Computed values

transition-state theory on r²SCAN+rVV10 predicts that the reaction MoCl5 → MoCl4* + Cl* at a full inhibitor layer of butanethiol (bound by BuSH → C4H9S* + ½ H2; 6.1 per nm²) on clean W(110) (1.48 nm² cell, gas at 10 Pa) (remark: not checked against measurements; each molecule is taken to wait as the bound ion; from a constrained structure, not a true saddle; the adsorbed precursor is ionized, so this holds only at about one per cell; the final products' energy is unknown; the inhibitors move aside, over an unknown barrier; the top may be a constrained point on the way into the layer; with estimated vibrations) has a base-10 logarithm of the per-site net rate in s⁻¹ at 250 °C, assuming no competing reactions of -20.7, a base-10 logarithm of the per-site net rate in s⁻¹ at 400 °C, assuming no competing reactions of -15.1 and a base-10 logarithm of the per-site net rate in s⁻¹ at 550 °C, assuming no competing reactions of -12.5.